Calculated properties

## Bi₄Sb₂SeTe₈, two-dimensional crystal
DFT (LDA) results
electron affinity χ: 4.77 eV

## MgZn3O4, (100) film, about 11 Å thick
WC results
electron affinity χ: 3.32 eV

## CuGe3As4 (Pmn21), (110) surface, 10.4 Å film
SCAN+rVV10 results
electron affinity χ: 4.65 eV

## SrPtO3 (R-3), (10-11) surface, 9.2 Å film
DFT-r2SCAN results
electron affinity χ: 4.82 eV

## ordered GaSe₀.₂₅S₀.₇₅ (C2/m), two-dimensional crystal, 1-layer
r2SCAN+D3(BJ) results
electron affinity χ: 3.51 eV

## SrHOBr (P6₃mc), (11-20)-oriented surface, 6.2 Å slab
DFT-HSE06 results
electron affinity χ: 1.56 eV

## ordered GaSe₀.₅S₀.₅ (Cm), two-dimensional crystal, 1-layer
vdW-DF-cx results
remark: doubtful
electron affinity χ: 3.54 eV

## SrSnO3 (Cmcm), (110) surface, 9.2 Å film
DFT-r2SCAN results
electron affinity χ: 2.88 eV

## ordered PtS₁.₅Se₀.₅, two-dimensional crystal
r2SCAN+D3(BJ) results
remark: doubtful
electron affinity χ: 4.76 eV

## CsO₃Cl (R3m), (11-20)-oriented surface, 9.5 Å slab
DFT-r2SCAN results
electron affinity χ: 0.76 eV

## CoI₃ (R-3), two-dimensional crystal, 1-layer
rVV10 results
electron affinity χ: 4.73 eV

## ZrLa₂CaO₆ (R-3), (10-10)-oriented surface, 6.9 Å slab
DFT-HSE06 results
electron affinity χ: 1.65 eV

## ordered WS₁.₅Te₀.₅ (P2/m), two-dimensional crystal, 2 ML
TASK results
electron affinity χ: 4.15 eV

## SrZnOTe (P63mc), (11-20) surface, 8.3 Å film
HISS results
electron affinity χ: 1.91 eV

## Pb3S2Br2 (C2/m), (001) surface, 7.6 Å film
DFT-PBEsol results
electron affinity χ: 3.85 eV

## Cr₂Mg₂O₇ (C2/m), (110)-oriented surface, 14.8 Å slab
DFT-HSE06 results
electron affinity χ: 4.48 eV